Relaxed structures from a DFT study of an adlayer of chd on Al/Ru-terminated RuAl(110)

They can include metastable forms and reference structures, such as a clean host or a free molecule. Learned potentials proposed many of the starting structures, and made any amorphous part.

A slab (Al32C18H24Ru32), relaxed in rev-vdW-DF2 with the first 32 atoms held:
106
Lattice="10.3674 0 0 -3.4558 9.7744 0 0 0 25" pbc="T T F"
Ru 0.864 1.222 6
Al 3.456 1.222 6
Ru 6.048 1.222 6
Al 8.639 1.222 6
Al 0 3.665 6
Ru 2.592 3.665 6
Al 5.184 3.665 6
Ru 7.776 3.665 6
Ru -0.864 6.109 6
Al 1.728 6.109 6
Ru 4.32 6.109 6
Al 6.912 6.109 6
Al -1.728 8.553 6
Ru 0.864 8.553 6
Al 3.456 8.553 6
Ru 6.048 8.553 6
Al 0 0 8.116
Ru 2.592 0 8.116
Al 5.184 0 8.116
Ru 7.776 0 8.116
Ru -0.864 2.444 8.116
Al 1.728 2.444 8.116
Ru 4.32 2.444 8.116
Al 6.912 2.444 8.116
Al -1.728 4.887 8.116
Ru 0.864 4.887 8.116
Al 3.456 4.887 8.116
Ru 6.048 4.887 8.116
Ru -2.592 7.331 8.116
Al 0 7.331 8.116
Ru 2.592 7.331 8.116
Al 5.184 7.331 8.116
Ru 6.058 1.194 10.209
Ru 0.831 1.256 10.225
Al 5.155 3.615 10.228
Ru 7.755 3.649 10.174
Ru 2.583 3.663 10.238
Ru 4.312 6.078 10.2
Al 6.899 6.093 10.168
Ru -0.859 6.151 10.184
Ru 0.899 8.533 10.214
Al -1.683 8.611 10.182
Ru 6.092 8.558 10.21
Al 3.433 1.197 10.293
Al 8.633 1.214 10.273
Al -0.007 3.697 10.281
Al 1.74 6.095 10.292
Al 3.494 8.535 10.283
Al 8.593 4.937 12.127
Ru 6.014 4.881 12.24
Al 5.209 7.306 12.182
Ru -2.572 7.381 12.19
Al 1.739 9.764 12.207
Al 10.316 0.128 12.343
Al 1.74 2.43 12.27
Al 6.928 2.4 12.267
Al 0.108 7.313 12.288
Al 3.375 4.881 12.38
Ru 4.313 2.434 12.505
Ru 9.441 2.574 12.469
Ru 0.76 4.883 12.523
Ru 2.71 7.35 12.536
Ru -0.984 9.688 12.508
Ru 4.372 9.709 12.501
C 4.54 0.915 14.21
H 6.96 4.867 14.171
H 6.604 7.428 14.172
H 5.546 0.512 14.263
H -1.973 6.655 14.297
C 0.033 9.678 14.434
H 1.575 2.362 14.53
C 8.421 3.264 14.482
C -0.548 3.079 14.572
C 0.371 4.227 14.608
C -0.12 5.554 14.56
C 3.427 6.85 14.645
C 2.955 8.187 14.594
C 5.291 9.12 14.567
C 3.889 9.326 14.606
C 4.425 2.268 14.688
H 0.341 8.669 14.707
C 2.184 0.324 14.757
H 7.815 2.426 14.843
H 5.237 5.668 14.806
H 9.35 0.18 14.941
C 7.823 4.611 14.853
C -1.574 5.816 14.92
C 5.858 7.759 14.94
H -0.216 2.134 14.991
H 5.364 2.749 14.987
H 1.358 4.08 15.045
H 2.719 6.111 15.035
H 0.554 6.317 14.967
H 1.965 8.383 15.001
H 7.004 0.481 15.078
C 4.833 6.626 15.179
H -1.939 9.343 15.182
C 2.031 1.734 15.297
C 3.32 2.443 15.7
H 7.34 4.485 15.84
H 3.112 3.51 15.892
H 6.465 7.886 15.856
H -1.581 6.213 15.953
H 1.337 1.729 16.155
H 4.716 6.498 16.274
H 3.685 2.026 16.662

A slab (Al32C24H32Ru32), relaxed in rev-vdW-DF2 with the first 32 atoms held:
120
Lattice="10.3674 0 0 -3.4558 9.7744 0 0 0 25" pbc="T T F"
Ru 0.864 1.222 6
Al 3.456 1.222 6
Ru 6.048 1.222 6
Al 8.639 1.222 6
Al 0 3.665 6
Ru 2.592 3.665 6
Al 5.184 3.665 6
Ru 7.776 3.665 6
Ru -0.864 6.109 6
Al 1.728 6.109 6
Ru 4.32 6.109 6
Al 6.912 6.109 6
Al -1.728 8.553 6
Ru 0.864 8.553 6
Al 3.456 8.553 6
Ru 6.048 8.553 6
Al 0 0 8.116
Ru 2.592 0 8.116
Al 5.184 0 8.116
Ru 7.776 0 8.116
Ru -0.864 2.444 8.116
Al 1.728 2.444 8.116
Ru 4.32 2.444 8.116
Al 6.912 2.444 8.116
Al -1.728 4.887 8.116
Ru 0.864 4.887 8.116
Al 3.456 4.887 8.116
Ru 6.048 4.887 8.116
Ru -2.592 7.331 8.116
Al 0 7.331 8.116
Ru 2.592 7.331 8.116
Al 5.184 7.331 8.116
Ru 0.853 1.226 10.193
Al 3.441 1.215 10.238
Ru 6.035 1.224 10.197
Al 8.621 1.204 10.231
Al 0.015 3.693 10.239
Ru 2.594 3.673 10.195
Al 5.192 3.682 10.223
Ru 7.784 3.669 10.196
Ru -0.873 6.122 10.206
Ru 4.312 6.114 10.203
Ru 0.842 8.561 10.218
Ru 6.023 8.557 10.222
Al 1.726 6.12 10.272
Al 6.914 6.117 10.265
Al -1.746 8.564 10.285
Al 3.435 8.562 10.278
Al 6.907 2.444 12.242
Al 1.715 2.466 12.242
Al -1.71 4.868 12.236
Al 3.455 4.877 12.242
Ru -0.828 2.383 12.295
Ru 4.366 2.416 12.304
Al 5.135 7.334 12.262
Al -0.05 7.351 12.267
Al -3.425 9.727 12.252
Al 1.744 9.735 12.262
Ru 6.078 4.857 12.431
Ru 0.875 4.87 12.477
Ru 2.579 7.276 12.465
Ru 7.767 7.279 12.481
Ru 7.777 0.038 12.562
Ru 2.61 0.071 12.559
H -0.955 2.91 14.146
H 4.231 3.064 14.176
C 0.46 6.169 14.241
C 7.754 1.407 14.274
C 2.618 1.525 14.251
H 6.98 2.199 14.348
H 1.826 2.304 14.307
C 5.741 6.053 14.286
H -0.569 6.534 14.282
C 6.533 7.281 14.299
H 4.689 6.229 14.413
C 1.477 7.208 14.41
H 5.972 8.205 14.459
C 9.097 1.915 14.582
C 3.936 2.062 14.604
H 8.372 4.285 14.641
H 3.614 4.776 14.639
C 6.263 4.774 14.632
C 2.259 0.235 14.743
C 0.706 4.823 14.675
C 2.798 6.818 14.701
C -2.494 7.167 14.749
H 1.13 8.211 14.658
H 1.177 0.102 14.795
C 7.4 0.11 14.767
H 2.867 9.708 14.823
H 5.529 4.082 15.049
H -0.182 4.27 14.979
H -2.025 8.091 15.041
H 3.436 7.606 15.082
C 7.615 4.698 15.319
C 3.056 5.439 15.32
C 9.838 1.45 15.613
C 4.659 1.584 15.643
C 1.799 4.691 15.708
C 8.092 6.063 15.779
H 0.421 1.929 15.859
H 5.605 2.059 15.918
H 2.051 3.643 15.934
H -0.376 8.405 16.009
C -0.531 9.494 16.024
H -1.233 6.008 16.127
C 4.613 9.425 16.07
H 7.568 3.997 16.172
H 3.708 5.563 16.203
H 4.683 8.329 16.161
H 6.772 9.258 16.285
C 9.444 0.254 16.417
H 1.609 9.441 16.449
C 4.24 0.404 16.458
H 1.392 5.117 16.651
H 7.493 6.37 16.663
H -1.279 9.656 16.824
H 3.9 9.724 16.864
H 9.481 0.497 17.494
H 4.169 0.708 17.519

A slab (Al32C24H32Ru32), relaxed in rev-vdW-DF2 with the first 32 atoms held:
120
Lattice="10.3674 0 0 -3.4558 9.7744 0 0 0 25" pbc="T T F"
Ru 0.864 1.222 6
Al 3.456 1.222 6
Ru 6.048 1.222 6
Al 8.639 1.222 6
Al 0 3.665 6
Ru 2.592 3.665 6
Al 5.184 3.665 6
Ru 7.776 3.665 6
Ru -0.864 6.109 6
Al 1.728 6.109 6
Ru 4.32 6.109 6
Al 6.912 6.109 6
Al -1.728 8.553 6
Ru 0.864 8.553 6
Al 3.456 8.553 6
Ru 6.048 8.553 6
Al 0 0 8.116
Ru 2.592 0 8.116
Al 5.184 0 8.116
Ru 7.776 0 8.116
Ru -0.864 2.444 8.116
Al 1.728 2.444 8.116
Ru 4.32 2.444 8.116
Al 6.912 2.444 8.116
Al -1.728 4.887 8.116
Ru 0.864 4.887 8.116
Al 3.456 4.887 8.116
Ru 6.048 4.887 8.116
Ru -2.592 7.331 8.116
Al 0 7.331 8.116
Ru 2.592 7.331 8.116
Al 5.184 7.331 8.116
Ru 0.856 1.211 10.202
Al 3.445 1.196 10.239
Ru 6.04 1.208 10.203
Al 8.626 1.199 10.234
Al 0.039 3.685 10.234
Ru 2.624 3.653 10.195
Al 5.224 3.683 10.238
Ru 7.806 3.657 10.19
Ru -0.852 6.116 10.212
Ru 4.337 6.109 10.217
Ru 0.867 8.539 10.214
Ru 6.044 8.546 10.206
Al 1.732 6.098 10.269
Al 6.917 6.108 10.267
Al -1.721 8.558 10.266
Al 3.462 8.551 10.269
Al 1.716 2.447 12.222
Al 6.902 2.449 12.221
Al -1.705 4.885 12.235
Al 3.478 4.881 12.243
Ru 4.317 2.449 12.299
Ru 9.497 2.447 12.291
Al -0.047 7.349 12.277
Al 5.142 7.358 12.275
Al 1.726 9.725 12.304
Al 6.908 9.738 12.299
Ru 2.532 7.319 12.444
Ru 7.702 7.345 12.432
Ru 2.581 0.061 12.528
Ru 7.76 0.064 12.523
Ru 0.851 4.884 12.489
Ru 6.064 4.883 12.495
H 4.989 2.479 14.081
H -0.268 2.555 14.101
C 2.203 4.882 14.235
C 7.49 4.977 14.21
C 3.797 0.553 14.313
C 8.984 0.586 14.302
H 2.846 4.008 14.347
H 8.204 4.152 14.303
C 2.894 6.172 14.325
C 8.082 6.311 14.342
H 3.955 6.104 14.516
H -1.226 6.329 14.542
H 1.188 9.651 14.52
H 6.399 9.711 14.498
C 4.111 1.964 14.593
C 9.249 1.999 14.611
C 2.503 0.105 14.731
C 7.713 0.082 14.723
C 6.168 4.73 14.712
C 0.861 4.772 14.725
C 2.184 7.354 14.656
H 5.098 7.426 14.667
C 7.269 7.422 14.659
H 0.03 7.564 14.669
H 1.216 1.831 15.029
H 5.998 3.699 15.031
H -2.583 8.293 15.047
H 6.351 1.733 15.094
H 0.599 3.768 15.059
H 2.778 8.168 15.054
H 4.276 8.831 15.067
H -0.987 8.861 15.102
C 0.833 7.227 15.341
C 5.932 7.169 15.336
C 6.901 0.967 15.649
C 1.716 1.055 15.618
C 3.674 2.523 15.748
C 8.794 2.518 15.778
C 5.761 5.726 15.785
C 0.536 5.807 15.792
H 4.009 3.515 16.058
H 9.085 3.517 16.109
H 6.151 0.373 16.198
H 0.928 0.515 16.168
H 4.739 5.562 16.163
H -0.495 5.725 16.171
H 5.84 7.843 16.205
H 0.801 7.911 16.207
C 7.832 1.721 16.611
C 2.663 1.791 16.581
H 6.434 5.544 16.651
H 1.192 5.569 16.657
H 2.102 2.498 17.214
H 8.369 1.009 17.269
H 3.154 1.072 17.268
H 7.253 2.387 17.273

A slab (Al32C24H32Ru32), relaxed in rev-vdW-DF2 with the first 32 atoms held:
120
Lattice="10.3674 0 0 -3.4558 9.7744 0 0 0 25" pbc="T T F"
Ru 0.864 1.222 6
Al 3.456 1.222 6
Ru 6.048 1.222 6
Al 8.639 1.222 6
Al 0 3.665 6
Ru 2.592 3.665 6
Al 5.184 3.665 6
Ru 7.776 3.665 6
Ru -0.864 6.109 6
Al 1.728 6.109 6
Ru 4.32 6.109 6
Al 6.912 6.109 6
Al -1.728 8.553 6
Ru 0.864 8.553 6
Al 3.456 8.553 6
Ru 6.048 8.553 6
Al 0 0 8.116
Ru 2.592 0 8.116
Al 5.184 0 8.116
Ru 7.776 0 8.116
Ru -0.864 2.444 8.116
Al 1.728 2.444 8.116
Ru 4.32 2.444 8.116
Al 6.912 2.444 8.116
Al -1.728 4.887 8.116
Ru 0.864 4.887 8.116
Al 3.456 4.887 8.116
Ru 6.048 4.887 8.116
Ru -2.592 7.331 8.116
Al 0 7.331 8.116
Ru 2.592 7.331 8.116
Al 5.184 7.331 8.116
Ru 0.846 1.227 10.199
Al 3.435 1.209 10.239
Ru 6.03 1.226 10.198
Al 8.619 1.209 10.24
Al 0.013 3.687 10.237
Ru 2.598 3.669 10.19
Al 5.197 3.686 10.236
Ru 7.782 3.669 10.19
Ru -0.868 6.118 10.201
Ru 4.316 6.117 10.201
Ru 0.842 8.559 10.218
Ru 6.025 8.559 10.218
Al 1.733 6.12 10.268
Al 6.917 6.121 10.268
Al -1.746 8.569 10.278
Al 3.438 8.569 10.279
Al 1.704 2.449 12.245
Al 6.888 2.447 12.244
Al -1.711 4.879 12.231
Al 3.472 4.877 12.231
Ru -0.847 2.41 12.308
Ru 4.338 2.408 12.306
Al -0.054 7.335 12.26
Al 5.131 7.335 12.259
Al 1.738 9.737 12.261
Al 6.92 9.738 12.261
Ru 6.099 4.859 12.45
Ru 0.913 4.862 12.454
Ru 2.581 7.297 12.459
Ru 7.763 7.299 12.459
Ru 2.599 0.046 12.566
Ru 7.782 0.046 12.57
H 4.05 3.042 14.16
H 9.223 3.047 14.164
C 0.548 6.131 14.23
C 5.727 6.12 14.226
C 2.517 1.439 14.273
C 7.696 1.439 14.277
H 1.699 2.188 14.322
H 6.876 2.185 14.323
H -0.479 6.472 14.28
H 4.699 6.455 14.274
C 1.501 7.222 14.406
C 6.671 7.218 14.403
C 3.82 2.026 14.598
C 8.998 2.03 14.601
C 6.05 4.786 14.648
H -1.502 4.919 14.565
H 3.681 4.906 14.568
H 1.097 8.207 14.638
H 6.257 8.199 14.634
C 0.863 4.794 14.65
C -2.364 6.907 14.711
C 2.831 6.9 14.712
C 2.219 0.131 14.764
C 7.402 0.13 14.77
H -2.306 9.689 14.817
H 2.878 9.686 14.826
H 0.021 4.173 14.941
H 5.212 4.16 14.939
H -1.767 7.718 15.103
H 3.435 7.708 15.099
C 3.149 5.529 15.301
C 8.331 5.538 15.3
C 4.587 1.581 15.62
C 9.774 1.583 15.615
C 1.944 4.717 15.697
C 7.131 4.717 15.695
H 0.338 2.097 15.864
H 5.52 2.092 15.871
H 2.253 3.683 15.919
H 7.448 3.686 15.918
C -0.535 9.44 16.046
H -0.352 8.355 16.066
H 4.799 8.367 16.111
C 4.645 9.456 16.06
H 3.838 5.649 16.154
H -1.348 5.661 16.153
C 4.227 0.387 16.444
C 9.427 0.378 16.429
H 1.615 9.448 16.41
H 6.805 9.43 16.355
H 1.503 5.118 16.635
H 6.687 5.116 16.633
H -1.277 9.609 16.851
H 3.913 9.669 16.864
H 4.175 0.687 17.507
H 9.414 0.657 17.499

A slab (Al32C24H32Ru32), relaxed in rev-vdW-DF2 with the first 32 atoms held:
120
Lattice="10.3674 0 0 -3.4558 9.7744 0 0 0 25" pbc="T T F"
Ru 0.864 1.222 6
Al 3.456 1.222 6
Ru 6.048 1.222 6
Al 8.639 1.222 6
Al 0 3.665 6
Ru 2.592 3.665 6
Al 5.184 3.665 6
Ru 7.776 3.665 6
Ru -0.864 6.109 6
Al 1.728 6.109 6
Ru 4.32 6.109 6
Al 6.912 6.109 6
Al -1.728 8.553 6
Ru 0.864 8.553 6
Al 3.456 8.553 6
Ru 6.048 8.553 6
Al 0 0 8.116
Ru 2.592 0 8.116
Al 5.184 0 8.116
Ru 7.776 0 8.116
Ru -0.864 2.444 8.116
Al 1.728 2.444 8.116
Ru 4.32 2.444 8.116
Al 6.912 2.444 8.116
Al -1.728 4.887 8.116
Ru 0.864 4.887 8.116
Al 3.456 4.887 8.116
Ru 6.048 4.887 8.116
Ru -2.592 7.331 8.116
Al 0 7.331 8.116
Ru 2.592 7.331 8.116
Al 5.184 7.331 8.116
Ru 0.893 1.191 10.228
Ru 6.077 1.192 10.227
Al -0.035 3.623 10.211
Al 5.149 3.623 10.209
Ru 2.547 3.679 10.191
Ru 7.732 3.678 10.19
Ru -0.845 6.094 10.199
Al 1.758 6.148 10.207
Ru 4.339 6.094 10.2
Al 6.942 6.148 10.205
Ru 0.878 8.56 10.222
Ru 6.061 8.56 10.223
Al 3.477 1.243 10.276
Al 8.661 1.242 10.276
Al -1.714 8.53 10.293
Al 3.47 8.53 10.292
Ru 0.832 4.945 12.224
Ru 6.018 4.946 12.22
Al -0.055 7.397 12.246
Al 5.128 7.397 12.247
Al 1.705 2.456 12.253
Al 6.888 2.456 12.253
Al 3.446 4.856 12.257
Al 8.63 4.853 12.255
Al -3.374 9.703 12.289
Al 1.812 9.702 12.285
Ru 4.298 2.526 12.448
Ru 2.647 0.068 12.504
Ru 7.829 0.069 12.505
Ru -0.884 2.522 12.45
Ru 2.564 7.182 12.614
Ru 7.746 7.181 12.614
C 4.1 0.284 14.232
C 9.269 0.277 14.242
C -0.436 1.575 14.363
C 4.754 1.585 14.358
C 2.407 5.852 14.433
C 7.582 5.856 14.438
H 0.239 5.972 14.372
H 5.417 6.015 14.41
H 1.311 9.198 14.378
H 6.472 9.187 14.394
H 0.628 1.534 14.537
H 5.818 1.551 14.53
H 3.144 5.04 14.53
H 8.309 5.034 14.53
C 2.763 0.126 14.725
C 7.928 0.136 14.728
C 4.004 2.748 14.664
C 9.19 2.745 14.664
H 1.833 2.914 14.702
H 7.02 2.938 14.702
H 0.879 4.379 14.788
H 6.032 4.409 14.808
C -2.301 7.14 14.83
C 2.87 7.141 14.834
C 1.034 5.449 14.945
H -1.215 7.228 14.922
H 3.954 7.242 14.935
H -0.597 3.584 15.042
H 4.579 3.589 15.044
C 6.209 5.475 14.968
H -0.909 8.895 15.061
H 4.241 8.908 15.066
C 2.658 2.59 15.355
C 7.841 2.602 15.355
C 2.414 1.155 15.793
C 7.585 1.17 15.793
C 2.127 7.855 15.885
C 7.343 7.866 15.886
H -2.718 8.886 16.122
H 2.423 8.876 16.131
H 1.394 1.042 16.188
H 6.563 1.064 16.187
H 2.623 3.259 16.234
H 7.814 3.271 16.234
C 0.817 5.815 16.419
C 6.023 5.84 16.447
H 3.089 0.933 16.647
H 8.257 0.944 16.649
H -0.238 5.638 16.691
H 4.971 5.674 16.738
C 1.201 7.246 16.652
C 6.424 7.268 16.671
H 1.416 5.151 17.076
H 6.628 5.171 17.093
H 0.75 7.781 17.493
H 5.991 7.811 17.516
